* gas-phase protolysis WH2Cp2 + HCOOH → WH2(HCOO)Cp + CpH: transition-state theory with Eckart tunneling on PW6B95-D3(BJ)//ωB97X-D3(BJ) (remark: the same calculation in ωB97M-V missed its lab check on rates) log10 of the bimolecular rate constant in cm³/(molecule·s) at 100 °C (high-pressure limit) -32.8, log10 of the bimolecular rate constant in cm³/(molecule·s) at 200 °C (high-pressure limit) -28.9, log10 of the bimolecular rate constant in cm³/(molecule·s) at 300 °C (high-pressure limit) -26.4, log10 of the bimolecular rate constant in cm³/(molecule·s) at 400 °C (high-pressure limit) -24.5
* gas-phase protolysis Ru(EtCp)2 + HI → Ru(EtCp)I + EtCpH, EtCpH: 1-ethylcyclopentadiene: transition-state theory with Eckart tunneling on PW6B95-D3(BJ)//ωB97X-D3(BJ) (remark: the same calculation in ωB97M-V missed its lab check on rates) log10 of the bimolecular rate constant in cm³/(molecule·s) at 100 °C (high-pressure limit) -29.2, log10 of the bimolecular rate constant in cm³/(molecule·s) at 200 °C (high-pressure limit) -24.9, log10 of the bimolecular rate constant in cm³/(molecule·s) at 300 °C (high-pressure limit) -22.8, log10 of the bimolecular rate constant in cm³/(molecule·s) at 400 °C (high-pressure limit) -21.4
* silyl-transfer reaction Rh(CH₂CHCH₂)₃ + Si₂H₆ → Rh(CH₂CHCH₂)₂(SiH₃) + SiH₃CH₂CHCH₂ in the gas phase: transition-state theory with Eckart tunneling on PBE0-D3(BJ)//ωB97X-D3(BJ) (remark: not checked against measurements) log10 of the bimolecular rate constant in cm³/(molecule·s) at 100 °C (high-pressure limit) -21.0, log10 of the bimolecular rate constant in cm³/(molecule·s) at 200 °C (high-pressure limit) -19.8, log10 of the bimolecular rate constant in cm³/(molecule·s) at 300 °C (high-pressure limit) -19.0, log10 of the bimolecular rate constant in cm³/(molecule·s) at 400 °C (high-pressure limit) -18.4
* gas-phase insertion reaction of SiHCl with SiH(CH₃)₃ giving CH₃Si(CH₃)₂SiH₂Cl: transition-state theory with Eckart tunneling on r2SCAN-D4//ωB97X-D3(BJ) (remark: the same calculation in ωB97M-V missed its lab check on rates; overstated, as the saddle lies below the reactants; may be far slower at low pressure) log10 of the bimolecular rate constant in cm³/(molecule·s) at 100 °C (high-pressure limit) -9.5, log10 of the bimolecular rate constant in cm³/(molecule·s) at 200 °C (high-pressure limit) -10.1, log10 of the bimolecular rate constant in cm³/(molecule·s) at 300 °C (high-pressure limit) -10.7, log10 of the bimolecular rate constant in cm³/(molecule·s) at 400 °C (high-pressure limit) -11.2
* the gas-phase protolysis RuCp2 + CH3OH → Ru(CH3O)Cp + CpH: transition-state theory with Eckart tunneling on PBE0-D3(BJ)//ωB97X-D3(BJ) (remark: the same calculation in ωB97M-V missed its lab check on rates) log10 of the bimolecular rate constant in cm³/(molecule·s) at 100 °C (high-pressure limit) -42.0, log10 of the bimolecular rate constant in cm³/(molecule·s) at 200 °C (high-pressure limit) -34.9, log10 of the bimolecular rate constant in cm³/(molecule·s) at 300 °C (high-pressure limit) -30.9, log10 of the bimolecular rate constant in cm³/(molecule·s) at 400 °C (high-pressure limit) -28.2
* gas-phase formation of SiCl(CH₃)₂(OCH₃) and CH₄ from SiCl(CH₃)₃ and CH₃OH by protonolysis: transition-state theory with Eckart tunneling on CCSD(T)//ωB97X-D3(BJ) (remark: the same calculation in ωB97M-V missed its lab check on rates) log10 of the bimolecular rate constant in cm³/(molecule·s) at 100 °C (high-pressure limit) -37.0, log10 of the bimolecular rate constant in cm³/(molecule·s) at 200 °C (high-pressure limit) -32.3, log10 of the bimolecular rate constant in cm³/(molecule·s) at 300 °C (high-pressure limit) -29.2, log10 of the bimolecular rate constant in cm³/(molecule·s) at 400 °C (high-pressure limit) -26.9
* the gas-phase protolysis Zn(C2H5)2 + CH3CH(CH3)OH → Zn(CH3CH(CH3)O)(C2H5) + C2H6: transition-state theory with Eckart tunneling on r2SCAN-D4//ωB97X-D3(BJ) (remark: the same calculation in ωB97M-V missed its lab check on rates) log10 of the bimolecular rate constant in cm³/(molecule·s) at 100 °C (high-pressure limit) -21.2, log10 of the bimolecular rate constant in cm³/(molecule·s) at 200 °C (high-pressure limit) -20.1, log10 of the bimolecular rate constant in cm³/(molecule·s) at 300 °C (high-pressure limit) -19.4, log10 of the bimolecular rate constant in cm³/(molecule·s) at 400 °C (high-pressure limit) -18.9
* the gas-phase reaction Hf(MeCp)2(CH3)2 + cyclo[OSiH2OSiH2] → Hf(OSiH2OSiH2CH3)(MeCp)2(CH3), second reactant: a molecular model of a siloxane ring of two Si; surface modeled: silica: transition-state theory with Eckart tunneling on PW6B95-D3(BJ)//ωB97X-D3(BJ) (remark: not checked against measurements; overstated, as the saddle lies below the reactants) log10 of the bimolecular rate constant in cm³/(molecule·s) at 100 °C (high-pressure limit) -15.5, log10 of the bimolecular rate constant in cm³/(molecule·s) at 200 °C (high-pressure limit) -15.7, log10 of the bimolecular rate constant in cm³/(molecule·s) at 300 °C (high-pressure limit) -15.8, log10 of the bimolecular rate constant in cm³/(molecule·s) at 400 °C (high-pressure limit) -15.9
* gas-phase H₂O oxidative addition at the iridium center of [Ir(acac)(CO)] affording [IrH(acac)(OH)(CO)], acac: acetylacetonate: transition-state theory with Eckart tunneling on PBE0-D3(BJ)//ωB97X-D3(BJ) (remark: the same calculation in ωB97M-V missed its lab check on rates; overstated, as the saddle lies below the reactants; may be far slower at low pressure) log10 of the bimolecular rate constant in cm³/(molecule·s) at 100 °C (high-pressure limit) -9.3, log10 of the bimolecular rate constant in cm³/(molecule·s) at 200 °C (high-pressure limit) -9.3, log10 of the bimolecular rate constant in cm³/(molecule·s) at 300 °C (high-pressure limit) -9.5, log10 of the bimolecular rate constant in cm³/(molecule·s) at 400 °C (high-pressure limit) -9.9
* gas-phase addition pathway from VOCl₃ + H₂ to VH(OH)Cl₃: transition-state theory with Eckart tunneling on r2SCAN-D4//ωB97X-D3(BJ) (remark: not checked against measurements; may be far slower at low pressure) log10 of the bimolecular rate constant in cm³/(molecule·s) at 100 °C (high-pressure limit) -37.3, log10 of the bimolecular rate constant in cm³/(molecule·s) at 200 °C (high-pressure limit) -32.1, log10 of the bimolecular rate constant in cm³/(molecule·s) at 300 °C (high-pressure limit) -28.7, log10 of the bimolecular rate constant in cm³/(molecule·s) at 400 °C (high-pressure limit) -26.2
* gas-phase protolysis Ru(dmpd)2 + HCOOH → Ru(HCOO)(dmpd) + Hdmpd, Hdmpd: 2,4-dimethyl-1,3-pentadiene, dmpd: 2,4-dimethylpentadienyl: transition-state theory with Eckart tunneling on PBE0-D3(BJ)//ωB97X-D3(BJ) (remark: the same calculation in ωB97M-V missed its lab check on rates; part of the path wasn't followed, so the barrier may be higher) log10 of the bimolecular rate constant in cm³/(molecule·s) at 100 °C (high-pressure limit) -20.3, log10 of the bimolecular rate constant in cm³/(molecule·s) at 200 °C (high-pressure limit) -19.1, log10 of the bimolecular rate constant in cm³/(molecule·s) at 300 °C (high-pressure limit) -18.4, log10 of the bimolecular rate constant in cm³/(molecule·s) at 400 °C (high-pressure limit) -17.8
* the gas-phase reaction Mo(cyclo[CH2CHCHCHCHCHCH])(CO)2 + SiH3NHSiH3 → MoH(cyclo[CH2CHCHCHCHCHCH])(N(SiH3)2)(CO)2, second reactant: a molecular model of an imide bridge; surface modeled: silicon nitride: transition-state theory with Eckart tunneling on r2SCAN-D4//ωB97X-D3(BJ) (remark: not checked against measurements) log10 of the bimolecular rate constant in cm³/(molecule·s) at 100 °C (high-pressure limit) -14.5, log10 of the bimolecular rate constant in cm³/(molecule·s) at 200 °C (high-pressure limit) -14.8, log10 of the bimolecular rate constant in cm³/(molecule·s) at 300 °C (high-pressure limit) -15.0, log10 of the bimolecular rate constant in cm³/(molecule·s) at 400 °C (high-pressure limit) -15.1
* the gas-phase oxygen transfer PtCl2(CO) + N2O → PtOCl2(CO) + N2: transition-state theory with Eckart tunneling on PBE0-D3(BJ)//ωB97X-D3(BJ) (remark: the same calculation in ωB97M-V missed its lab check on rates; needs a change of spin, so may be far slower; strong spin-orbit coupling is left out) log10 of the high-pressure-limit rate constant (cm³ molecule⁻¹ s⁻¹) for the singlet pathway at 100 °C -30.2, log10 of the high-pressure-limit rate constant (cm³ molecule⁻¹ s⁻¹) for the singlet pathway at 200 °C -26.6, log10 of the high-pressure-limit rate constant (cm³ molecule⁻¹ s⁻¹) for the singlet pathway at 300 °C -24.1, log10 of the high-pressure-limit rate constant (cm³ molecule⁻¹ s⁻¹) for the singlet pathway at 400 °C -22.4
* the gas-phase protolysis Al(CH3)2Cl + HI → Al(CH3)ClI + CH4: transition-state theory with Eckart tunneling on CCSD(T)//ωB97X-D3(BJ) (remark: the same calculation in ωB97M-V missed its lab check on rates; its basis overbinds saddles with such heavy atoms, so the barrier is probably too low) log10 of the bimolecular rate constant in cm³/(molecule·s) at 100 °C (high-pressure limit) -16.1, log10 of the bimolecular rate constant in cm³/(molecule·s) at 200 °C (high-pressure limit) -15.5, log10 of the bimolecular rate constant in cm³/(molecule·s) at 300 °C (high-pressure limit) -15.1, log10 of the bimolecular rate constant in cm³/(molecule·s) at 400 °C (high-pressure limit) -14.7
* gas-phase formation of MoO₂(NH₂NH)F and HF from MoO₂F₂ and N₂H₄ by protonolysis: transition-state theory with Eckart tunneling on CCSD(T)//ωB97X-D3(BJ) (remark: the same calculation in ωB97M-V missed its lab check on rates; its basis overbinds saddles with such heavy atoms, so the barrier is probably too low) log10 of the bimolecular rate constant in cm³/(molecule·s) at 100 °C (high-pressure limit) -15.2, log10 of the bimolecular rate constant in cm³/(molecule·s) at 200 °C (high-pressure limit) -15.0, log10 of the bimolecular rate constant in cm³/(molecule·s) at 300 °C (high-pressure limit) -14.9, log10 of the bimolecular rate constant in cm³/(molecule·s) at 400 °C (high-pressure limit) -14.8
* the gas-phase abstraction CuI + H → Cu + HI: transition-state theory with Eckart tunneling on r2SCAN-D4//ωB97X-D3(BJ) (remark: not checked against measurements; in ωB97M-V at 300 °C it's limited by collisions, so only an upper bound; overstated, as the saddle lies below the reactants; the pair may be trapped as a complex) log10 of the bimolecular rate constant in cm³/(molecule·s) at 100 °C (high-pressure limit) -8.7, log10 of the bimolecular rate constant in cm³/(molecule·s) at 200 °C (high-pressure limit) -8.6, log10 of the bimolecular rate constant in cm³/(molecule·s) at 300 °C (high-pressure limit) -8.6, log10 of the bimolecular rate constant in cm³/(molecule·s) at 400 °C (high-pressure limit) -8.6
* metathesis reaction TaI₅ + AlH₃ → TaHI₄ + AlH₂I in the gas phase: transition-state theory with Eckart tunneling on r2SCAN-D4//ωB97X-D3(BJ) (remark: not checked against measurements; in ωB97M-V at 300 °C it's limited by collisions, so only an upper bound; overstated, as the saddle lies below the reactants) log10 of the bimolecular rate constant in cm³/(molecule·s) at 100 °C (high-pressure limit) -9.4, log10 of the bimolecular rate constant in cm³/(molecule·s) at 200 °C (high-pressure limit) -9.3, log10 of the bimolecular rate constant in cm³/(molecule·s) at 300 °C (high-pressure limit) -9.3, log10 of the bimolecular rate constant in cm³/(molecule·s) at 400 °C (high-pressure limit) -9.3
* the gas-phase reaction Si(CH3)2(N(CH3)2)2 + SiH(OSiH3)3 → Si(CH3)2(N(CH3)2)(Si(OSiH3)3) + HN(CH3)2, second reactant: a molecular model of a hydride; surface modeled: silica: transition-state theory with Eckart tunneling on PW6B95-D3(BJ)//ωB97X-D3(BJ) (remark: not checked against measurements) log10 of the bimolecular rate constant in cm³/(molecule·s) at 100 °C (high-pressure limit) -42.2, log10 of the bimolecular rate constant in cm³/(molecule·s) at 200 °C (high-pressure limit) -36.7, log10 of the bimolecular rate constant in cm³/(molecule·s) at 300 °C (high-pressure limit) -33.1, log10 of the bimolecular rate constant in cm³/(molecule·s) at 400 °C (high-pressure limit) -30.5
* metathesis reaction SiHCl₃ + BCl₃ → SiCl₄ + BHCl₂ in the gas phase: transition-state theory with Eckart tunneling on PBE0-D3(BJ)//ωB97X-D3(BJ) (remark: not checked against measurements) log10 of the bimolecular rate constant in cm³/(molecule·s) at 100 °C (high-pressure limit) -29.1, log10 of the bimolecular rate constant in cm³/(molecule·s) at 200 °C (high-pressure limit) -26.1, log10 of the bimolecular rate constant in cm³/(molecule·s) at 300 °C (high-pressure limit) -24.0, log10 of the bimolecular rate constant in cm³/(molecule·s) at 400 °C (high-pressure limit) -22.6
* gas-phase formation of Ga(CH₃)₂I and CH₄ from Ga(CH₃)₃ and HI by protonolysis: transition-state theory with Eckart tunneling on r2SCAN-D4//ωB97X-D3(BJ) (remark: the same calculation in ωB97M-V missed its lab check on rates) log10 of the bimolecular rate constant in cm³/(molecule·s) at 100 °C (high-pressure limit) -13.2, log10 of the bimolecular rate constant in cm³/(molecule·s) at 200 °C (high-pressure limit) -13.1, log10 of the bimolecular rate constant in cm³/(molecule·s) at 300 °C (high-pressure limit) -13.1, log10 of the bimolecular rate constant in cm³/(molecule·s) at 400 °C (high-pressure limit) -13.0
* gas-phase ligand exchange Ir(EtCp)(chd) + AlCl3 → Ir(chd)Cl + Al(EtCp)Cl2, chd: 1,3-cyclohexadiene: transition-state theory with Eckart tunneling on ωB97M-V//ωB97X-D3(BJ) (remark: not checked against measurements; in ωB97M-V at 300 °C it's limited by the products' separation, so only an upper bound) log10 of the bimolecular rate constant in cm³/(molecule·s) at 100 °C (high-pressure limit) -30.4, log10 of the bimolecular rate constant in cm³/(molecule·s) at 200 °C (high-pressure limit) -25.7, log10 of the bimolecular rate constant in cm³/(molecule·s) at 300 °C (high-pressure limit) -22.6, log10 of the bimolecular rate constant in cm³/(molecule·s) at 400 °C (high-pressure limit) -20.4
* gas-phase ligand exchange RuCp2 + AlH3 → RuHCp + AlH2Cp: transition-state theory with Eckart tunneling on PBE0-D3(BJ)//ωB97X-D3(BJ) (remark: not checked against measurements; in ωB97M-V at 300 °C it's limited by the products' separation, so only an upper bound; one step's saddle wasn't found in DFT) log10 of the bimolecular rate constant in cm³/(molecule·s) at 100 °C (high-pressure limit) -43.9, log10 of the bimolecular rate constant in cm³/(molecule·s) at 200 °C (high-pressure limit) -35.8, log10 of the bimolecular rate constant in cm³/(molecule·s) at 300 °C (high-pressure limit) -30.5, log10 of the bimolecular rate constant in cm³/(molecule·s) at 400 °C (high-pressure limit) -26.7
* gas-phase protolysis MoCp(CO)2(NO) + HCl → MoCl(CO)2(NO) + CpH: transition-state theory with Eckart tunneling on PW6B95-D3(BJ)//ωB97X-D3(BJ) (remark: the same calculation in ωB97M-V missed its lab check on rates) log10 of the bimolecular rate constant in cm³/(molecule·s) at 100 °C (high-pressure limit) -29.1, log10 of the bimolecular rate constant in cm³/(molecule·s) at 200 °C (high-pressure limit) -25.8, log10 of the bimolecular rate constant in cm³/(molecule·s) at 300 °C (high-pressure limit) -23.7, log10 of the bimolecular rate constant in cm³/(molecule·s) at 400 °C (high-pressure limit) -22.2
* gas-phase addition pathway from MoO₂Cl₂ + NH₃ to MoO(NH₂)(OH)Cl₂: transition-state theory with Eckart tunneling on PW6B95-D3(BJ)//ωB97X-D3(BJ) (remark: not checked against measurements; may be far slower at low pressure) log10 of the bimolecular rate constant in cm³/(molecule·s) at 100 °C (high-pressure limit) -27.4, log10 of the bimolecular rate constant in cm³/(molecule·s) at 200 °C (high-pressure limit) -24.5, log10 of the bimolecular rate constant in cm³/(molecule·s) at 300 °C (high-pressure limit) -22.6, log10 of the bimolecular rate constant in cm³/(molecule·s) at 400 °C (high-pressure limit) -21.2
* gas-phase silylation Al(CH3CH(CH3)O)(CH3)2 + SiH4 → Al(CH3CH(CH3)O)(SiH3)(CH3) + CH4: transition-state theory with Eckart tunneling on r2SCAN-D4//ωB97X-D3(BJ) (remark: not checked against measurements) log10 of the bimolecular rate constant in cm³/(molecule·s) at 100 °C (high-pressure limit) -30.5, log10 of the bimolecular rate constant in cm³/(molecule·s) at 200 °C (high-pressure limit) -27.0, log10 of the bimolecular rate constant in cm³/(molecule·s) at 300 °C (high-pressure limit) -24.7, log10 of the bimolecular rate constant in cm³/(molecule·s) at 400 °C (high-pressure limit) -23.0
* gas-phase abstraction Ru(C2H5)Cp(CO)2 + H → Ru(C2H4)Cp(CO)2 + H2: transition-state theory with Eckart tunneling on PBE0-D3(BJ)//ωB97X-D3(BJ) (remark: not checked against measurements) log10 of the bimolecular rate constant in cm³/(molecule·s) at 100 °C (high-pressure limit) -11.9, log10 of the bimolecular rate constant in cm³/(molecule·s) at 200 °C (high-pressure limit) -11.7, log10 of the bimolecular rate constant in cm³/(molecule·s) at 300 °C (high-pressure limit) -11.5, log10 of the bimolecular rate constant in cm³/(molecule·s) at 400 °C (high-pressure limit) -11.3
* gas-phase addition pathway from WOCl₄ + H₂O to W(OH)₂Cl₄: transition-state theory with Eckart tunneling on r2SCAN-D4//ωB97X-D3(BJ) (remark: not checked against measurements; may be far slower at low pressure) log10 of the bimolecular rate constant in cm³/(molecule·s) at 100 °C (high-pressure limit) -22.6, log10 of the bimolecular rate constant in cm³/(molecule·s) at 200 °C (high-pressure limit) -20.7, log10 of the bimolecular rate constant in cm³/(molecule·s) at 300 °C (high-pressure limit) -19.4, log10 of the bimolecular rate constant in cm³/(molecule·s) at 400 °C (high-pressure limit) -18.5
* the gas-phase protolysis Al(CH3CH(CH3)O)(CH3)2 + HCl → Al(CH3CH(CH3)O)(CH3)Cl + CH4: transition-state theory with Eckart tunneling on PBE0-D3(BJ)//ωB97X-D3(BJ) (remark: the same calculation in ωB97M-V missed its lab check on rates) log10 of the bimolecular rate constant in cm³/(molecule·s) at 100 °C (high-pressure limit) -13.7, log10 of the bimolecular rate constant in cm³/(molecule·s) at 200 °C (high-pressure limit) -13.8, log10 of the bimolecular rate constant in cm³/(molecule·s) at 300 °C (high-pressure limit) -13.8, log10 of the bimolecular rate constant in cm³/(molecule·s) at 400 °C (high-pressure limit) -13.7
* bimolecular gas-phase abstraction step SiH₃ + Ta(CH₃)₃Cl₂ → SiH₃Cl + Ta(CH₃)₃Cl: transition-state theory with Eckart tunneling on r2SCAN-D4//ωB97X-D3(BJ) (remark: not checked against measurements; part of the path wasn't followed, so the barrier may be higher; overstated, as the saddle lies below the reactants; strong spin-orbit coupling is left out) log10 of the bimolecular rate constant in cm³/(molecule·s) at 100 °C (high-pressure limit) -14.3, log10 of the bimolecular rate constant in cm³/(molecule·s) at 200 °C (high-pressure limit) -14.1, log10 of the bimolecular rate constant in cm³/(molecule·s) at 300 °C (high-pressure limit) -13.9, log10 of the bimolecular rate constant in cm³/(molecule·s) at 400 °C (high-pressure limit) -13.7
* gas-phase addition pathway from MoO₂F₂ + H₂ to Mo(OH)₂F₂: transition-state theory with Eckart tunneling on PBE0-D3(BJ)//ωB97X-D3(BJ) (remark: not checked against measurements; needs a change of spin, so may be far slower; may be far slower at low pressure; a path in another spin may be far faster) log10 of the high-pressure-limit rate constant (cm³ molecule⁻¹ s⁻¹) for the singlet pathway at 100 °C -37.2, log10 of the high-pressure-limit rate constant (cm³ molecule⁻¹ s⁻¹) for the singlet pathway at 200 °C -32.6, log10 of the high-pressure-limit rate constant (cm³ molecule⁻¹ s⁻¹) for the singlet pathway at 300 °C -29.2, log10 of the high-pressure-limit rate constant (cm³ molecule⁻¹ s⁻¹) for the singlet pathway at 400 °C -26.8
* gas-phase oxidative addition of SiH₄ to PtCl₂(CO) to form PtH(SiH₃)Cl₂(CO): transition-state theory with Eckart tunneling on PBE0-D3(BJ)//ωB97X-D3(BJ) (remark: the same calculation in ωB97M-V missed its lab check on rates; in ωB97M-V at 300 °C it's limited by collisions, so only an upper bound; part of the path wasn't followed, so the barrier may be higher; overstated, as the saddle lies below the reactants; may be far slower at low pressure) log10 of the bimolecular rate constant in cm³/(molecule·s) at 100 °C (high-pressure limit) -9.4, log10 of the bimolecular rate constant in cm³/(molecule·s) at 200 °C (high-pressure limit) -9.3, log10 of the bimolecular rate constant in cm³/(molecule·s) at 300 °C (high-pressure limit) -9.3, log10 of the bimolecular rate constant in cm³/(molecule·s) at 400 °C (high-pressure limit) -9.3
* metathesis reaction TiCl₄ + Al(CH₃)₃ → Ti(CH₃)Cl₃ + Al(CH₃)₂Cl in the gas phase: transition-state theory with Eckart tunneling on CCSD(T)//ωB97X-D3(BJ) (remark: not checked against measurements; overstated, as the saddle lies below the reactants; its basis overbinds saddles with such heavy atoms, so the barrier is probably too low) log10 of the bimolecular rate constant in cm³/(molecule·s) at 100 °C (high-pressure limit) -13.4, log10 of the bimolecular rate constant in cm³/(molecule·s) at 200 °C (high-pressure limit) -13.6, log10 of the bimolecular rate constant in cm³/(molecule·s) at 300 °C (high-pressure limit) -13.7, log10 of the bimolecular rate constant in cm³/(molecule·s) at 400 °C (high-pressure limit) -13.7